## monoclinic Sr4BaO5(31-2) surface in C2/m, top layer Sr4BaO5, then Sr4BaO5, from the bulk band edges
r2SCAN results
electron affinity: 0.4 eV

## orthorhombic Sr2GeSe2S2(010) surface in Ama2, top layer a half layer of Sr, then S, from the bulk band edges
HSE06 results
electron affinity: 1.7 eV

## Cu2MgSiSe2S2 in Fmm2, (001) surface, ending in half a plane of Cu over 2 Se, from the bulk band edges
HSE06 results
electron affinity: 3.1 eV

## C10H14CdN4O4 in P-1, (011) surface, ending in H over H (out of NH2), C, C (out of CN), C, H, N (out of CN), NH (out of NH2), H and C, from the bulk band edges
HSE06 results
electron affinity: 0.1 eV

## hexagonal Rb2Se2(11-20) surface in P-62m, top layer Rb, then 2 Rb and 6 Se, from the bulk band edges
r²SCAN+rVV10 results
electron affinity: 1.6 eV

## orthorhombic MgLi2Br4(110) surface in Cmmm, top layer a half layer of Li, then 2 Br, from the bulk band edges
r2SCAN results
electron affinity: 1.0 eV

## Bi6O8S in R-3, (01-12) surface, ending in BiO over O, from the bulk band edges
r2SCAN results
electron affinity: 2.4 eV

## monoclinic Cu2SiTe3(021) surface in Cc, top layer Te, then Cu, Te and Si, from the bulk band edges
HSE06 results
electron affinity: 3.7 eV

## monoclinic CsCN3O6(001) surface in P2_1/c, top layer O (out of NO), then N (out of NO), O, NO, O, CsC, O, N, 2 O, N, O, CsC, O, NO, O, NO, NO and O, from the bulk band edges
HSE06 results
electron affinity: 4.0 eV

## orthorhombic CrOF(001) surface in Pmmn, top layer F, then Cr, from the bulk band edges
r²SCAN+U+rVV10 results
electron affinity: 5.0 eV

## trigonal sodium hexafluorotitanate(10-10) surface in P321, top layer F, then F, from the bulk band edges
r2SCAN results
electron affinity: 4.4 eV

## tetragonal ZnCd2Hg2Te5(001) surface in I-4m2, top layer a half layer of Hg, then Te and Cd, from the bulk band edges
r²SCAN+rVV10 results
electron affinity: 4.6 eV

## monoclinic P2Te2O9(010) surface in Cc, top layer O, then Te, from the bulk band edges
r2SCAN results
electron affinity: 4.2 eV

## triclinic Cs2In2Te6O16(012) surface in P-1, top layer O, then a half layer of Te, O, O and O, from the bulk band edges
HSE06 results
electron affinity: 2.5 eV

## tetragonal Sn2ZnCdAs4(101) surface in I-4, top layer a half layer of As, then Zn, As and Sn, from the bulk band edges
HSE06 results
electron affinity: 4.4 eV

## cubic GaIn7P8(110) surface in F-43m, top layer P, then In4P2, from the bulk band edges
HSE06 results
electron affinity: 4.1 eV

## triclinic silver(II) hexafluoroantimonate(101) surface in P-1, top layer 2 F, then F, from the bulk band edges
HSE06 results
electron affinity: 8.2 eV

## cubic NbCoSr2O6(100) surface in Fm-3m, top layer Sr2O2, then CoNbO4, from the bulk band edges
r²SCAN+U results
electron affinity: 1.6 eV

## half-Heusler yttrium platinum antimonide(100) surface, top layer Pt, then YSb, from the bulk band edges
HSE06 results
electron affinity: 3.5 eV

## monoclinic Al2Cu2TeS3(001) surface in C2, top layer S, then Al, from the bulk band edges
HSE06 results
electron affinity: 4.0 eV

## monoclinic MoZr2Ba3O9(20-1) surface in C2/m, top layer Zr2MoO6, then Ba3O3, from the bulk band edges
r²SCAN+U results
electron affinity: 3.3 eV

## Ca6Se5S in C2/m, (10-1) surface, ending in Ca6Se5S over Ca6Se5S, from the bulk band edges
r²SCAN+rVV10 results
electron affinity: 2.5 eV

## rhombohedral MgB9N(10-11) surface in R-3m, top layer 3 B, then B, from the bulk band edges
r2SCAN results
electron affinity: 3.3 eV

## triclinic Cd(H2PO3)2·H2O(010) surface in P-1, top layer H, then O, from the bulk band edges
r²SCAN+rVV10 results
electron affinity: 2.4 eV

## Sr2TmTaO6 in P21/c, (001) surface, ending in O over 2 Sr, from the bulk band edges
r2SCAN results
remark: 4f levels left out
electron affinity: 0.1 eV

## ZnCr2O4 in Fd-3m, (110) surface, ending in half a plane of O over half a plane of Cr, half a plane of O and ZnCrO2, from the bulk band edges
r²SCAN+U results
electron affinity: 3.0 eV

## LiNbWO6 in P-421m, (100) surface, ending in 3 O over LiNbW, from the bulk band edges
r2SCAN results
electron affinity: 4.8 eV

## orthorhombic vanadium pentafluoride(001) surface in Pnma, top layer F, then F and 2 F, from the bulk band edges
r²SCAN+rVV10 results
electron affinity: 7.3 eV

## monoclinic C16H12CdCl2N4O2(10-1) surface in C2/c, top layer H, then H (out of CH), a half layer of C, C (out of CH), H (out of CH), a half layer of C, C (out of CH), H and C, from the bulk band edges
r²SCAN+rVV10 results
electron affinity: 2.2 eV

## In4As3P in Pmm2, (010) surface, ending in InAs over InAs and InP, from the bulk band edges
HSE06 results
electron affinity: 4.6 eV

## stannite copper cadmium germanium selenide(110) surface in I-42m, top layer CdGeSe2, then Se, from the bulk band edges
r2SCAN results
electron affinity: 5.1 eV

## tetragonal lanthanum copper oxyselenide(102) surface in P4/nmm, top layer CuO, then Se, from the bulk band edges
r2SCAN results
electron affinity: 2.1 eV